Simulation summary

An O atom (in CH3O3S; bonded to S, and to Hf of the surface; one of 2 alike) of reacted MeSO3H (split into CH3O3S (on Hf) and H (on O)) on hydroxyl-covered monoclinic HfO2(-111) with OH densities of 2.3 nm⁻² (terminal) and 2.3 nm⁻² (bridging) (0.76 nm⁻² coverage) was studied in r2SCAN ΔSCF on r2SCAN+rVV10 geometries (remark: not checked against measurements; other products may be lower), where its initial-state part of the O 1s shift (relative to O bonded to S in gaseous MeSO3H) equals 0.25 eV. Within optB86b-vdW on r2SCAN geometries, tin diffusion by exchange with a vacancy in hexagonal NbN (niobium nitride) (P-6m2) (replacing nitrogen, with a nitrogen-site vacancy as its partner) (remark: not checked against measurements; an upper bound; activation energies built on it missed their lab check) is found to have an activation energy for migration within the (001) plane of 3.70 eV, an Em (3D), upper bound of 4.75 eV and an energy of the highest solute–vacancy exchange transition state above the lowest-energy solute–vacancy pair of 3.02 eV. Within PBE0-D3(BJ)/SMD//B3LYP-D4, the oxidation of the Si-C bond in Si(OSiH3)(OH)2-CH3 (a low-k organosilicate cluster model) by peroxyacetic acid in aqueous solution (3 more waters included explicitly, 1 mol dm⁻³ etchant, oxidation proceeds stepwise) (remark: this method missed its lab check; B3LYP-D4 and ωB97M-V disagree, so the saddle may be misplaced) is found to have a Gibbs free energy barrier at 25 °C (largest rise from the reactants or any preceding minimum) of 138.2 kJ mol⁻¹ and a per-bond log10 TST rate (rate in s⁻¹) for 1 M etchant at T = 25 °C of -11.4. Within ωB97M-V/C-PCM//B3LYP-D4, the aqueous SiH(OH)2-GeH3 + HF + H3O⁺ reaction (Si–Ge cleavage, SiGe cluster model) (with 3 extra water molecules treated explicitly, 1 mol L⁻¹ preassembled etchant, via an associative pathway) (remark: this method missed its lab check; ωB97M-V's barriers for Ge and SiGe are far above those from measured etch rates) is found to have a Gibbs free energy barrier at 25 °C (largest rise from the reactants or any preceding minimum) of 90.3 kJ mol⁻¹ and a log10(k_Eyring/s⁻¹) per bond at 25 °C with 1 mol/L pre-associated etchant of -3.0. the reaction SiI3OH* → SiI3* + OH* on Si-terminated Mo5Si3(110) was studied in harmonic transition-state theory on rev-vdW-DF2 (remark: this method missed its lab check on barriers; the path may rise further; only an estimate, as no saddle converged), where its log10 of the backward rate constant in site⁻¹ s⁻¹ at 300 °C and unit coverages equals 1.1 and its log10 of the reactive uptake coefficient per gas-surface collision at T = 300 °C equals 0.0. An In atom (neighbours O at 2.04, 2.15, 2.17, 2.31 and 2.34 Å; nearest metal Ga at 3.39 Å; 1.57 Å from the defect) at an O vacancy (charge +2; the missing O was bonded to 2 In and 1 Ga; nearest metals In at 1.6 Å, Ga at 2.6 Å, In at 2.6 Å, Ga at 3.1 Å and Ga at 3.6 Å) in amorphous In-Ga mixed oxide with a molar In-to-Ga ratio of 1:2 was studied in HSE06 on r2SCAN geometries (remark: such values missed their lab check, which had only other elements; a learned potential made the glass; includes a lasting rearrangement of the glass), where its C_Q (e²qQ/h) of ¹¹⁵In equals 257 MHz and its EFG asymmetry parameter η equals 0.13. A Zn atom (bonded to 4 O; 2.98 Å from the defect) at an O vacancy holding two H (charge +2; as one H on metal and a hydroxyl; the missing O was bonded to 2 Ga and 1 Zn; nearest metals Ga at 1.8 Å, Ga at 1.9 Å, Zn at 3.2 Å, Ga at 3.4 Å and Ga at 3.5 Å) in amorphous Ga-Zn mixed oxide with a molar Ga-to-Zn ratio of 2:1 was studied in DFT (r2SCAN) (remark: such values missed their lab check; a learned potential made the glass), where its C_Q (e²qQ/h) of ⁶⁷Zn equals 21.6 MHz and its EFG asymmetry parameter η equals 0.83. Within transition-state theory on rev-vdW-DF2//r2SCAN+rVV10, the ligand transfer F* + HCOOH → HCOO* + HF, which hands HCOO to a top Si atom (originally bonded to 3 O and 1 F) on amorphous SiO2 with 4.1 F per nm² (1.45 nm² cell) (remark: r2SCAN+rVV10 missed its lab check on barriers; one patch of a glass that a learned potential made; the products lie above the transition state; the surface is metastable, as it has a lower form) is found to have a base-10 logarithm of the forward rate per unoccupied site in s⁻¹, from the gas at 1 Torr, 150 °C of -5.7, a base-10 logarithm of the forward rate per unoccupied site in s⁻¹, from the gas at 1 Torr, 250 °C of -4.5, a base-10 logarithm of the forward rate per unoccupied site in s⁻¹, from the gas at 1 Torr, 350 °C of -3.6, a log10 of the surface reaction rate constant in s⁻¹ at 150 °C, from the adsorbed state of 0.3, a log10 of the surface reaction rate constant in s⁻¹ at 250 °C, from the adsorbed state of 2.3 and a log10 of the surface reaction rate constant in s⁻¹ at 350 °C, from the adsorbed state of 3.8. Within rev-vdW-DF2, AlCpCl2 adsorbed on Al/Cu-terminated θ-CuAl2(101) (remark: this method missed its lab check on binding energies) is found to have a Gibbs free energy change on adsorption (harmonic) at 200 °C and 10 Pa of -0.37 eV, a Gibbs free energy change on adsorption (harmonic) at 300 °C and 10 Pa of -0.11 eV and a Gibbs free energy change on adsorption (harmonic) at 400 °C and 10 Pa of 0.15 eV. Within HSE06 on r2SCAN geometries, a Zn atom (neighbours O at 1.93, 1.99, 2.15 and 2.38 Å; H at 1.68 Å; nearest metal Zn at 2.62 Å; 1.68 Å from the defect) at an O vacancy holding two H (charge 0; as two H on metals; the missing O was bonded to 2 In and 2 Zn; nearest metals In at 2.1 Å, Zn at 2.2 Å, Zn at 2.4 Å, In at 2.8 Å and Zn at 3.0 Å) in amorphous In-Zn mixed oxide with a molar In-to-Zn ratio of 1:2 (remark: such values missed their lab check; a learned potential made the glass; includes a lasting rearrangement of the glass) is found to have a C_Q (e²qQ/h) of ⁶⁷Zn of -20.7 MHz and an EFG asymmetry parameter η of 0.43. Within PBEsol ΔSCF on r2SCAN+rVV10 geometries, a C atom (in C2H5S; bonded to 3 H and C) of reacted EtSH (split into C2H5S (on W) and H (on W)) on O-covered W(110) (0.50 ML, threefold sites, 2×1) (0.88 nm⁻² coverage) (remark: its lab check passed, but had no case like this; other products may be lower) is found to have a C 1s core-level binding energy relative to EF (calibrated against one experimental peak) of 284.84 eV. An oxygen-site vacancy paired with zirconium replacing yttrium in C-type yttrium oxide (charge 0, spin 1/2, on the Y site with 6 O at a mean 2.28 Å, about C1 symmetry, nucleus: Y with 5 O at 2.23 to 2.32 Å, 4.3 Å from the atom with the most spin) was studied in hybrid DFT (HSE06) (remark: the isotropic part lacks core polarization), where its ⁸⁹Y HFC principal value (smallest in magnitude) equals -30.1 MHz, its intermediate-magnitude principal value of the ⁸⁹Y hyperfine tensor equals -33.0 MHz and its yttrium-89 principal hyperfine coupling of greatest magnitude equals -43.0 MHz.